Calculations on a Ga atom (bonded to 5 O; 3.13 Å from the defect) at an O vacancy (charge 0; the missing O was bonded to 4 Ga; nearest metals Ga at 2.0 Å, Ga at 2.1 Å, Ga at 2.3 Å, Ga at 2.3 Å and Ga at 3.1 Å) in am-Ga2O3 with r2SCAN (remark: such values missed their lab check; a learned potential made the glass) yield a quadrupole coupling C_Q of ⁷¹Ga of 17.4 MHz and a field-gradient asymmetry η of 0.89.

With r2SCAN, we obtain for a Ga atom (bonded to 5 O; 3.38 Å from the defect) at an O vacancy (charge +2; the missing O was bonded to 3 Ga; nearest metals Ga at 2.0 Å, Ga at 2.0 Å, Ga at 2.3 Å, Ga at 2.8 Å and Ga at 3.0 Å) in amorphous In-Ga-O with In:Ga = 1:5 (remark: such values missed their lab check; a learned potential made the glass) a quadrupole coupling C_Q of ⁷¹Ga of 22.1 MHz and a field-gradient asymmetry η of 0.19.

With r²SCAN with semicore states, we obtain for a Ga atom (bonded to 5 O at 1.87 to 2.15 Å) in amorphous In-Ga-Zn-O (In:Ga:Zn = 2:3:1) (undefected host, quenched structure no. 7) (remark: such values missed their lab check; a learned potential made the glass) a quadrupole coupling C_Q of ⁷¹Ga of 32.3 MHz.

Calculations on a Ga atom (bonded to 4 O; 2.29 Å from the defect) at an O vacancy (charge +2; the missing O was bonded to 2 In, 1 Ga and 1 Zn; nearest metals Zn at 2.2 Å, Ga at 2.3 Å, In at 2.5 Å, In at 2.5 Å and Ga at 3.2 Å) in amorphous In-Ga-Zn oxide (In:Ga:Zn = 4:1:1) with LAK on r²SCAN geometries (remark: such values missed their lab check; a learned potential made the glass; includes a lasting rearrangement of the glass) yield a quadrupole coupling C_Q of ⁷¹Ga of 16.9 MHz.